DFT results

Q: What does WC give for BaIr₂Cu (space group R3m, #160) (remark: doubtful: it includes the strain energy of another functional's geometry)?
A: The E_form is -0.1 eV atom⁻¹.

Task: estimate the WC result for ScInSe₃ (space group P2₁/m, #11) (remark: doubtful: it includes the strain energy of another functional's geometry).
Answer: E_form -1.1 eV atom⁻¹

Q: What does PET-MAD-S 1.6 (machine-learned potential) give for Cu₂HgPbS₄ (space group I4̄2m, #121)?
A: The E_form is -0.3 eV atom⁻¹.

Task: estimate the DFT-PBEsol result for Ca2RhPt3 (space group R-3m).
Answer: E_form -0.8 eV atom⁻¹

Task: estimate the DFT-PBEsol result for B₄P₃Sb (space group Amm2, #38).
Answer: E_form -0.1 eV atom⁻¹

Task: estimate the r2SCAN+rVV10 result for Sc₃In₃GaN₇ (space group R3m, #160) (remark: doubtful: it includes the strain energy of another functional's geometry).
Answer: E_form -1.0 eV atom⁻¹

Task: estimate the r2SCAN+rVV10 result for TiSTe (space group P6̄m2, #187).
Answer: E_form -1.0 eV atom⁻¹

Q: What does DFT-r2SCAN give for CaBiO2I (space group Cmcm)?
A: The E_form is -2.0 eV atom⁻¹.

Task: estimate the DFT (LDA) result for Ag₂Al₂SSe₃ (space group C2, #5) (remark: doubtful: it includes the strain energy of another functional's geometry).
Answer: E_form -0.6 eV atom⁻¹

Q: What does RPA@r2SCAN give for AlNbO4 (space group F-43m)?
A: The E_form is -2.9 eV atom⁻¹.

Q: What does vdW-DF-cx give for Ga₄Al₂PSb₅ (space group P3m1, #156)?
A: The E_form is -0.1 eV atom⁻¹.

Task: estimate the DFT (LDA) result for BiNbO₄ (space group I4₁/a, #88) (remark: doubtful: it includes the strain energy of another functional's geometry).
Answer: E_form -2.5 eV atom⁻¹

Task: estimate the MACE-MPA-0 (machine-learned potential) result for Mg₂ScTaO₆ (space group R3, #146).
Answer: E_form -3.2 eV atom⁻¹

Task: estimate the DFT-r2SCAN result for NaInPbO4 (space group I-4).
Answer: E_form -1.2 eV atom⁻¹

Q: What does DFT-PBEsol give for La₂Cr₂O₃Se₂ (space group I4/mmm, #139) (remark: not the ground state)?
A: The E_form is -2.1 eV atom⁻¹.

Task: estimate the DFT-HSE06 result for Ca₄Zr₃PbO₁₂ (space group Im3̄m, #229).
Answer: E_form -2.9 eV atom⁻¹

Q: What does MACE-MPA-0 (machine-learned potential) give for W8Al3C (space group P422)?
A: The E_form is 0.2 eV atom⁻¹.

Q: What does PET-OMAD-S (machine-learned potential) give for In₅P₂As₂Sb (space group Imm2, #44)?
A: The E_form is -0.2 eV atom⁻¹.

Task: estimate the SG4 result for TiPtHg (space group P4/nmm, #129).
Answer: E_form -0.5 eV atom⁻¹

Q: What does DFT-PBEsol give for BaMgAu₂Si₂ (space group P3̄m1, #164)?
A: The E_form is -0.5 eV atom⁻¹.

Task: estimate the DFT-PBEsol result for ScHfAl (space group P4/nmm, #129).
Answer: E_form -0.2 eV atom⁻¹

Q: What does vdW-DF-cx give for Zr₂VC₂N (space group P3̄m1, #164) (remark: doubtful: it includes the strain energy of another functional's geometry)?
A: The E_form is -1.3 eV atom⁻¹.

Q: What does DFT-r2SCAN give for fergusonite YNbO4 (space group C2/c)?
A: The E_form is -3.5 eV atom⁻¹.

Task: estimate the DFT-r2SCAN result for TiCu₃ (space group P4/mmm, #123).
Answer: E_form 0.0 eV atom⁻¹